Computed values

crystal & system & theory & remark & result \\
\hline
amorphous CaMgSi2O6 & reaction Si-O + NH3 → Si-NH2 + H-O of one molecule with one Si-O bond, at one 1.68 Å bond picked as typical, with the attacked Si bonded to 4 O, and the leaving O to 2 Si and 1 Ca at angles of 89° and 124° to the bond & transition-state theory on r2SCAN+rVV10 & not checked against measurements; a learned potential made the glass; other bonds change too; may be several orders of magnitude too high; the search is unsure in glasses with a metal; the highest of 2 saddles; includes the molecule's move from another atom, where it may react more easily; rough, as the saddle's unstable mode wasn't resolved; no tunnelling or back reaction & base-10 logarithm of the unimolecular rate constant in s⁻¹ for reaction of the pre-reactive complex at 25 °C 3.5 \\
N diffusion toward the bulk at the Mo/Si-terminated (110) face of MoSi$_{2}$ in its tetragonal form & the most weakly bound atom of an adsorbed layer of 9.3 N atoms/nm² (5 per cell), with the others left on the surface, from its most stable site on the surface to that up to 2.15 Å deep & r2SCAN+rVV10 + harmonic transition-state theory on rescaled rev-vdW-DF2 geometries and vibrations & not checked against measurements; the layer reconstructs the surface, and other reconstructions may be lower; metastable, as a structure with another adatom moved lies lower; a whole plane shifted sideways, so it may depend on the slab's size & log₁₀[k(200 °C)/s⁻¹] -0.1; log₁₀[k(300 °C)/s⁻¹] 2.2; log₁₀[k(400 °C)/s⁻¹] 3.8 \\
inward diffusion of C at the Si/Ti-terminated C54-TiSi2(131) surface & axes a < b < c, 1.4 C atoms/nm², from its most stable site on the surface to that up to 2.15 Å deep & rev-vdW-DF2 + harmonic transition-state theory & not checked against measurements; the highest saddle may be that of a move along the surface; rough, as the saddle is mainly a motion of other atoms; the saddle leads to a state with a displaced host atom & log₁₀[k(200 °C)/s⁻¹] 6.9; log₁₀[k(300 °C)/s⁻¹] 8.0; log₁₀[k(400 °C)/s⁻¹] 8.7 \\
a-Hf$_{2}$Si$_{2}$O$_{5}$N$_{2}$ & reaction Si-N + H2 → Si-H + H-N of one molecule with one Si-N bond, at one 1.68 Å bond picked for a low transition state, with the attacked Si bonded to 2 O and 2 N, and the leaving N to 2 Si and 1 Hf at angles of 121° and 128° to the bond & transition-state theory on r2SCAN+rVV10 & not checked against measurements; a learned potential made the glass; other bonds change too; may be several orders of magnitude too high; the search is unsure in glasses with a metal; includes the molecule's move from another atom, where it may react more easily; the attacked bond doesn't fully break; no tunnelling or back reaction & base-10 logarithm of the unimolecular rate constant in s⁻¹ for reaction of the pre-reactive complex at 25 °C -7.0 \\
outward diffusion of B at the Cu(100) surface & 1.7 B atoms/nm², from its most stable site 2.15 to 4.3 Å deep to that up to 2.15 Å deep & rev-vdW-DF2 + harmonic transition-state theory & not checked against measurements; a whole plane shifted sideways, so it may depend on the slab's size & log₁₀[k(200 °C)/s⁻¹] 6.9; log₁₀[k(300 °C)/s⁻¹] 8.0; log₁₀[k(400 °C)/s⁻¹] 8.8 \\
outward H migration at the Al-terminated (110) surface of TiAl in its γ phase & indices of the four-atom cell, 1.5 H atoms/nm², from its most stable site 2.15 to 5 Å deep to that up to 2.15 Å deep, no tunneling & rev-vdW-DF2 + harmonic transition-state theory & not checked against measurements & log₁₀[k(200 °C)/s⁻¹] 6.3; log₁₀[k(300 °C)/s⁻¹] 7.5; log₁₀[k(400 °C)/s⁻¹] 8.2 \\
outward diffusion of H at the ferromagnetic Ni(111) surface & the most weakly bound atom of an adsorbed layer of 14.7 H atoms/nm² (7 per cell), with the others left on the surface, from its most stable site up to 2.15 Å deep to that on the surface, no tunneling & RPBE + harmonic transition-state theory on rescaled rev-vdW-DF2 geometries and vibrations & not checked against measurements; the saddle leads to a state with another adatom moved & log₁₀[k(200 °C)/s⁻¹] 10.6; log₁₀[k(300 °C)/s⁻¹] 11.0; log₁₀[k(400 °C)/s⁻¹] 11.3 \\
inward diffusion of F at the Ru/Si-terminated CsCl-type RuSi(110) surface & 1.4 F atoms/nm², from its most stable site up to 2.15 Å deep to that 2.15 to 4.3 Å deep & r2SCAN+rVV10 + harmonic transition-state theory on rescaled rev-vdW-DF2 geometries and vibrations & not checked against measurements; the shallow and deep sites lie at nearly one depth; a host atom moved far off its site; metastable, as a structure with a displaced host atom lies lower; rough, as the saddle is mainly a motion of other atoms & log₁₀[k(200 °C)/s⁻¹] 12.3; log₁₀[k(300 °C)/s⁻¹] 12.4; log₁₀[k(400 °C)/s⁻¹] 12.5 \\
outward diffusion of Si at the Pt(111) surface & 2.1 Si atoms/nm², from its most stable site up to 2.15 Å deep to that on the surface & BEEF-vdW + harmonic transition-state theory on rescaled rev-vdW-DF2 geometries and vibrations & not checked against measurements; metastable, as a structure with a displaced host atom lies lower; a lower route may have been missed; a lower minimum on the inner side makes the barrier from there higher; the saddle leads to a state with a displaced host atom & log₁₀[k(200 °C)/s⁻¹] 5.7; log₁₀[k(300 °C)/s⁻¹] 7.0; log₁₀[k(400 °C)/s⁻¹] 7.9 \\
outward migration of hydrogen at Mo(111) & the most weakly bound atom of an adsorbed layer of 15.5 H atoms/nm² (8 per cell), with the others left on the surface, from its most stable site up to 2.15 Å deep to that on the surface, no tunneling & rev-vdW-DF2 + harmonic transition-state theory & not checked against measurements; a lower route may have been missed; rough, as the saddle is mainly a motion of other atoms & log₁₀[k(200 °C)/s⁻¹] 11.4; log₁₀[k(300 °C)/s⁻¹] 11.7; log₁₀[k(400 °C)/s⁻¹] 11.9 \\
near-surface diffusion of O deeper into Ni/Si-terminated NiSi(010) & axes b < a < c, the most weakly bound atom of an adsorbed layer of 10.4 O atoms/nm² (6 per cell), with the others left on the surface, from its most stable site up to 2.15 Å deep to that 2.15 to 4.3 Å deep & RPBE + harmonic transition-state theory on rescaled rev-vdW-DF2 geometries and vibrations & not checked against measurements; a whole plane shifted sideways, so it may depend on the slab's size; metastable, as a structure with another adatom moved lies lower & log₁₀[k(200 °C)/s⁻¹] -7.9; log₁₀[k(300 °C)/s⁻¹] -4.3; log₁₀[k(400 °C)/s⁻¹] -1.7 \\
a-Na$_{2}$Si$_{2}$O$_{5}$ & reaction Na-O + H2 → Na-H + H-O of one molecule with one Na-O bond, at one 2.34 Å bond picked for a low transition state and for a low product, with the attacked Na bonded to 4 O, and the leaving O to 1 Si and 3 Na at angles of 101°, 104° and 135° to the bond & transition-state theory on r2SCAN+rVV10 & not checked against measurements; a learned potential made the glass; other bonds change too; may be several orders of magnitude too high; the search is unsure in glasses with a metal; the attacked bond doesn't fully break; no tunnelling or back reaction & base-10 logarithm of the unimolecular rate constant in s⁻¹ for reaction of the pre-reactive complex at 25 °C -6.0; log₁₀ of the pseudo-first-order rate constant per bond in s⁻¹, in equilibrium with gas at 1 bar and 25 °C -10.4 \\
a-HfSiO$_{4}$ & reaction Si-O + HBr → Si-Br + H-O of one molecule with one Si-O bond, at one 1.62 Å bond picked as typical, with the attacked Si bonded to 4 O, and the leaving O to 2 Si at an angle of 138° to the bond & transition-state theory on r2SCAN+rVV10 & not checked against measurements; a learned potential made the glass; the search is unsure in glasses with a metal; rough, as the saddle's unstable mode wasn't resolved; no tunnelling or back reaction & base-10 logarithm of the unimolecular rate constant in s⁻¹ for reaction of the pre-reactive complex at 400 °C -2.1; log₁₀ of the pseudo-first-order rate constant per bond in s⁻¹, in equilibrium with gas at 1 bar and 400 °C -11.4; base-10 logarithm of the unimolecular rate constant in s⁻¹ for reaction of the pre-reactive complex at 900 °C 3.9; log₁₀ of the pseudo-first-order rate constant per bond in s⁻¹, in equilibrium with gas at 1 bar and 900 °C -4.5 \\
inward migration of Cl at the PtSi(011) surface with Si termination & axes b < a < c, 1.3 Cl atoms/nm², from its most stable site on the surface to that 2.37 to 4.73 Å deep & RPBE + harmonic transition-state theory on rescaled rev-vdW-DF2 geometries and vibrations & not checked against measurements; rough, as the saddle is mainly a motion of other atoms; the saddle leads to a state with a displaced host atom & log₁₀[k(200 °C)/s⁻¹] -60.5; log₁₀[k(300 °C)/s⁻¹] -47.8; log₁₀[k(400 °C)/s⁻¹] -39.0 \\
amorphous Si2N2O & reaction Si-O + H2S → Si-SH + H-O of one molecule with one Si-O bond, at one 1.64 Å bond picked as typical, with the attacked Si bonded to 1 O and 3 N, and the leaving O to 2 Si at an angle of 114° to the bond & transition-state theory on r2SCAN+rVV10 & not checked against measurements; a learned potential made the glass; other bonds change too; may be several orders of magnitude too high; the highest of 2 saddles; includes the molecule's move from another atom, where it may react more easily; the attacked bond doesn't fully break; no tunnelling or back reaction & base-10 logarithm of the unimolecular rate constant in s⁻¹ for reaction of the pre-reactive complex at 25 °C -19.9 \\
outward diffusion of N at the stepped Ir(211) surface & the most weakly bound atom of an adsorbed layer of 5.5 N atoms/nm² (4 per cell), with the others left on the surface, from its most stable site 2.15 to 4.3 Å deep to that up to 2.15 Å deep & BEEF-vdW + harmonic transition-state theory on rescaled rev-vdW-DF2 geometries and vibrations & not checked against measurements & log₁₀[k(200 °C)/s⁻¹] -3.1; log₁₀[k(300 °C)/s⁻¹] -0.2; log₁₀[k(400 °C)/s⁻¹] 1.8 \\